Computed values

| crystal | system | method | remark | reverse activation barrier from the separately adsorbed products [eV] |
|---|---|---|---|---|
| H elimination from adsorbed SiH3Cl to adsorbed SiH2Cl on Si-terminated RhSi(011) (MnP-type, lattice axes b < a < c) carrying 8.8 Cl/nm² | A = 1.58 nm² | rev-vdW-DF2 | this method missed its lab check on clean surfaces' barriers; the layer rearranges into a higher form than its reference, and a lower one may exist; an adsorbed state may be short-lived | 1.40 |
| SiH2I2* dissociation to SiH2I* and I* on the Ni/Si-terminated NiSi(111) surface at a preadsorbed CO coverage of 8.6 nm⁻² | A = 1.16 nm² | optB88-vdW//rev-vdW-DF2 | the same calculation in rev-vdW-DF2 missed its lab check on clean surfaces' barriers; the surface itself rearranges; the layer rearranges into a higher form than its reference, and a lower one may exist | 2.43 |
| reaction SiH3CH3* → SiH2CH3* + H* on Si-terminated CoSi2(111) precovered with 2.7 Me-amd per nm² | 1.49 nm² cell, Me-amd: N,N'-dimethylacetamidinate | r²SCAN+rVV10//rev-vdW-DF2 | the same calculation in rev-vdW-DF2 missed its lab check on clean surfaces' barriers; an adsorbed state may be short-lived; the layer rearranges into a lower form than its reference; the layer has a lower arrangement that the search missed; counts from the reactant's rearranged layer; the top may be too high, as its layer is in a higher form than the reactant's | 1.54 |
| NH* → H* + N* on NH-precovered Ir(211) (9.1 NH/nm²) | A = 1.09 nm² | rev-vdW-DF2 | this method missed its lab check on clean surfaces' barriers; the layer rearranges into a higher form than its reference, and a lower one may exist; the barrier may be too high, as the path starts above the reactants' lowest state | 0.81 |